Computed values

Sn3Ge3Se4Te2 [No. 8], arsenic incorporated on the tellurium sublattice (next to 4 Ge and 2 Sn), on 1 of 6 sublattice sites; PET-MAD-S 1.6 (machine-learned potential); substitution energy E_sub: 0.40 eV
Co-Pt compound CoPt3 [No. 221], tantalum incorporated on the cobalt sublattice, on 1 of 8 sublattice sites; MACE-MPA-0 (machine-learned potential); substitution energy E_sub: -2.78 eV
Zr-Mo compound Zr5Mo [No. 123], tantalum incorporated on the zirconium sublattice (next to 4 Mo and 9 Zr), on 1 of 20 sublattice sites; r2SCAN+rVV10; substitution energy E_sub: -0.10 eV
nickel germanide Ni2Ge [No. 189], arsenic incorporated on the germanium sublattice (site 1 of 2), on 1 of 9 sublattice sites; DFT-LDA (remark: doubtful: it includes the strain energy of another functional's geometry); substitution energy E_sub: -0.04 eV
Y-Ni-Pb compound Y5NiPb3 [No. 193], gold incorporated on the nickel sublattice, on 1 of 4 sublattice sites; r2SCAN+rVV10; substitution energy E_sub: -0.96 eV
ordered W0.75Mo0.25Se1.75Te0.25 [No. 6], chlorine incorporated on the selenium sublattice (site 5 of 7), on 1 of 28 sublattice sites; HSE06+D3(BJ); substitution energy E_sub: 1.41 eV
Ca-Pd-Cu-Zn compound CaPdCuZn [No. 160], strontium incorporated on the calcium sublattice, on 1 of 8 sublattice sites; SOGGA (remark: doubtful: it includes the strain energy of another functional's geometry); substitution energy E_sub: 0.11 eV
tungsten nitride WN2 [No. 227], sulfur incorporated on the nitrogen sublattice, on 1 of 16 sublattice sites; PET-OMat-S (machine-learned potential); substitution energy E_sub: 0.21 eV
TaNi14Ga [P4/mmm], Mn substituting for Ni (site 1 of 5), 1 in 28; r²SCAN; substitution energy E_sub: -1.02 eV
D03 Mn3Si, lithium incorporated on the silicon sublattice, on 1 of 8 sublattice sites; mBEEF (remark: doubtful: it includes the strain energy of another functional's geometry); substitution energy E_sub: 3.44 eV
beta-Y2Si2O7 [C2/m], Mo substituting for Si, 1 in 6; HSE; substitution energy E_sub: 4.59 eV
copper cobalt telluride CuCo2Te4 [No. 141], bromine incorporated on the tellurium sublattice, on 1 of 16 sublattice sites; vdW-DF-cx (remark: doubtful: it includes the strain energy of another functional's geometry); substitution energy E_sub: -0.25 eV
K2HfTaO6 [Fm-3m], Rb substituting for K, 1 in 8; PET-OMAD-S (machine-learned potential); substitution energy E_sub: 0.30 eV
zirconium molybdenum oxide ZrMo2O8 [No. 12], scandium incorporated on the zirconium sublattice, on 1 of 4 sublattice sites; r2SCAN+rVV10 (remark: doubtful: the cells may differ in a second way, such as a distortion that only some of them made, so their differences needn't come from the stated change); substitution energy E_sub: 3.26 eV
lanthanum yttrium oxide LaYO3 [No. 187], barium incorporated on the lanthanum sublattice, on 1 of 6 sublattice sites; GGA-PBEsol; substitution energy E_sub: 3.97 eV
1T-SnS2, vanadium incorporated on the tin sublattice, on 1 of 9 sublattice sites; r2SCAN+rVV10 (remark: doubtful: it includes the strain energy of another functional's geometry); substitution energy E_sub: -0.53 eV
ordered Ge0.75Si0.25 [No. 156], nitrogen incorporated on the silicon sublattice (site 1 of 4), on 1 of 12 sublattice sites; GGA-PBEsol; substitution energy E_sub: 1.68 eV
Nb3B2 [P4/mbm], Ti substituting for Nb (6-fold site), 1 in 18; r²SCAN; substitution energy E_sub: 0.19 eV
NbMo7 [P4/mmm], Ta substituting for Nb, 1 in 4; HSE (remark: doubtful: it includes the strain energy of another functional's geometry); substitution energy E_sub: -0.15 eV
lead tin sulfide Pb4SnS5 [No. 12], arsenic incorporated on the sulfur sublattice (next to 5 Pb and 1 Sn), on 1 of 15 sublattice sites; r²SCAN (remark: doubtful); substitution energy E_sub: 1.23 eV
tungsten aluminum oxide WAlO4 [No. 65], antimony incorporated on the tungsten sublattice, on 1 of 4 sublattice sites; MS2 (remark: doubtful: it includes the strain energy of another functional's geometry); substitution energy E_sub: 1.61 eV
Sc4C2Bi [No. 166], lead incorporated on the bismuth sublattice, on 1 of 4 sublattice sites; N12 (remark: doubtful: it includes the strain energy of another functional's geometry); substitution energy E_sub: 0.27 eV
zirconium palladium germanide ZrPd3Ge2 [No. 26], sodium incorporated on the zirconium sublattice, on 1 of 4 sublattice sites; MS0 (remark: doubtful: it includes the strain energy of another functional's geometry); substitution energy E_sub: 1.73 eV
La-Hf-Bi compound La3HfBi5 [No. 193], strontium incorporated on the lanthanum sublattice, on 1 of 12 sublattice sites; PET-OMAD-S (machine-learned potential); substitution energy E_sub: 0.26 eV